Calculated properties

An O atom (neighbours Ga at 1.87 Å (which has 4 O), Ga at 1.93 Å (4 O), Ga at 1.94 Å (5 O); 2.69 Å from the defect) at an O vacancy (charge +2; the missing O was bonded to 1 In, 2 Ga and 1 Zn; nearest metals Zn at 2.2 Å, Ga at 2.3 Å, Ga at 2.3 Å, In at 2.5 Å and Ga at 3.3 Å) in amorphous multicomponent oxide with In, Ga and Zn cations in a mole ratio of 2:3:1 was studied in LAK with a full core hole on r2SCAN geometries (remark: such values missed their lab check; a learned potential made the glass; includes a lasting rearrangement of the glass), where its shift of the onset of the O K-edge absorption (relative to the same atom without the defect) equals -0.69 eV and its shift of the centroid of the O K-edge absorption (relative to the same atom without the defect) equals -0.29 eV. Within harmonic transition-state theory on r2SCAN+rVV10//rev-vdW-DF2, the reaction Mo(PF3)6* → Mo(PF3)5* + PF3* on Si-terminated tetragonal MoSi2(112) precovered with 1.8 PF3 per nm² (1.65 nm² cell) (remark: the same calculation in rev-vdW-DF2 missed its lab check on clean surfaces' barriers; counts from the reactant's rearranged layer; may be too fast, as any rise to the separated fragments isn't counted) is found to have a log10 of the reaction probability per collision from the gas (300 °C, if the layer doesn't block it) of -9.5. The reaction N(surface) + 3 HF(g) → 3 F(surface) + NH3(g) on initially bare ZrN(100), after replacing 9.5 N per nm² by 3 F each (0.84 nm² cell) was studied in r2SCAN+rVV10 (remark: not checked against measurements; a rebuilt layer, which a real surface needn't reach; its electronic state is in doubt), where its mean reaction energy (from zero up to this coverage) equals -4.05 eV and its mean reaction energy (from 7.2 per nm² up to this coverage) equals -3.84 eV. An In atom (bonded to 5 O; 3.42 Å from the defect) at interstitial H (charge -1; as a hydroxyl; nearest metals Zn at 2.5 Å, Zn at 2.6 Å, Zn at 2.6 Å, In at 2.7 Å and In at 2.8 Å) in amorphous indium zinc oxide with an atomic In:Zn ratio of 2:1 was studied in DFT (r2SCAN) (remark: not checked against measurements; a learned potential made the glass; it may ionize in a larger cell; metals trap two of the electrons, and in HSE06 such forms are almost never as stable as charge +1; without the cell's charged background, about 0.2 eV higher per unit of positive charge; with the core hole its sign may differ), where its initial-state In 1s binding-energy shift (relative to its element's mean in the defect-free film) equals 0.26 eV and its initial-state In 1s binding-energy shift (relative to the same atom without the defect) equals -0.11 eV.